Calculated properties

Crystal	Symmetry	System	Functional	E(ε) − E(0) [meV/atom]	Mean biaxial stress (tension positive) [GPa]
WCl6 (tungsten(VI) chloride)	Im-3m, No. 229	(001) biaxial strain, ε = +0.5%	rev-vdW-DF2	-0.027	0.105
Ge3Si2	R-3m, No. 166	(0001) biaxial strain, ε = -1.2%	r²SCAN	4.121	-2.558
GaAlNP	P3m1	+2% biaxial strain in the (0001) plane, other dimensions held	LDA	10.21	5.324
Janus SnSSe	P3m1	-1.2% biaxial strain in the (0001) plane	PBEsol+D3(BJ)	2.890	-1.676